[r²SCAN with independent particles and HSE06's gap] CsSnP in P6_3mc: spread of the onset of absorption between polarisations = 0.84 eV
[r²SCAN+rVV10 with independent particles and HSE06's gap] lithium scandate in I4_1/amd, gap: HSE06, wavelength: 589, thickness: 500: spread of the onset of absorption between polarisations = 0.14 eV, absorption coefficient at 589 nm = 0.00 per μm, electronic permittivity by independent particles = 3.65, Abbe number = 43.1
[r²SCAN+D4 with independent particles and HSE06's gap] ditellurium chloride in Cmcm: spread of the onset of absorption between polarisations = 0.08 eV
[r²SCAN+D4 with independent particles and HSE06's gap] LuTeCl in Pmmn: spread of the onset of absorption between polarisations = 0.52 eV
[r²SCAN with independent particles and G0W0's gap] LiCa3SnSb in Pmc2_1, gap: G0W0, wavelength: 1064, thickness: 500: spread of the onset of absorption between polarisations = 0.55 eV, absorption coefficient at 1064 nm = 2.69 per μm, limiting solar efficiency of a film 500 nm thick = 28.5 %, electronic permittivity by independent particles = 11.01
[r²SCAN+rVV10 with independent particles and HSE06's gap] RbInSiO4 in Pna2_1, gap: HSE06, wavelength: 589, thickness: 500: spread of the onset of absorption between polarisations = 0.26 eV, absorption coefficient at 589 nm = 0.00 per μm, electronic permittivity by independent particles = 2.68, Abbe number = 47.1
[r²SCAN with independent particles and HSE06's gap] antimony monoiodide in C2/m: spread of the onset of absorption between polarisations = 0.55 eV
[r²SCAN with independent particles and HSE06's gap] NaCa4Nb3S12 in P2_1/c, gap: HSE06, wavelength: 589, thickness: 500: spread of the onset of absorption between polarisations = 0.02 eV, absorption coefficient at 589 nm = 0.00 per μm, limiting solar efficiency of a film 500 nm thick = 3.4 %, electronic permittivity by independent particles = 5.02, Abbe number = 9.5